Computed values

With r²SCAN molecular dynamics, we obtain for the recoil ejection of TiCl from the surface of (100)-oriented TiN with 1.4 × 10¹⁴ chlorine atoms/cm² added to its bare surface (single 8.739 eV recoil event, entire TiCl fragment knocked perpendicularly away from the surface, initially held by 5 Ti–N bonds with its Ti atom 2.35 Å lower than the highest atom, lateral cell area 0.71 nm², 0 K) a TiCl center-of-mass kinetic energy along the surface normal at 153.86 fs of 0.53 eV and a TiCl center-of-mass kinetic energy along the surface normal at 201.58 fs of 0.35 eV. Calculations on the reaction SiH3(g) + H* → SiH4(g) (abstraction by a radical) at a surface C atom on H-covered 2×1 reconstruction of diamond(001) (cell cross-section 1.01 nm² parallel to the surface) with transition-state theory on ωB97M-V//r²SCAN+rVV10 with a CCSD(T) cluster correction (remark: r2SCAN+rVV10 missed its lab check on barriers) yield a lg(r/s⁻¹) per free surface site, gas → TS, 1 Torr, 700 °C of 0.6, a lg(r/s⁻¹) per free surface site, gas → TS, 1 Torr, 900 °C of 1.3 and a lg(r/s⁻¹) per free surface site, gas → TS, 1 Torr, 1100 °C of 1.8. Calculations on a C atom (in C2H6In; bonded to 3 H and In; one of 2 alike) of the adsorbed product of the step Ge-H* + InMe3 → Ge-InMe2* + CH4 on 2×1-reconstructed Ge(100) slab with both atoms of every dimer singly H-terminated (coverage 0.78 × 10¹⁴ cm⁻²) with HSE06 ΔSCF on r²SCAN+rVV10 geometries (remark: not checked against measurements; the product may have lower forms) yield a C 1s core-level shift relative to C bonded to 3 H and In in gas-phase InMe3 of -1.11 eV. With r²SCAN+rVV10, we obtain for the ligand transfer F* + AlCl(CH3)2 → CH3* + AlFCl(CH3), which hands CH3 to a top Ca atom (originally bonded to 7 F) on CaF2 (111) surface (simulation cell with a 1.52 nm² cross-section parallel to the surface) (remark: not checked against measurements) an E_ads before reaction (negative = bound) of -1.84 eV and a ΔEr from isolated reactants to desorbed products of 1.20 eV.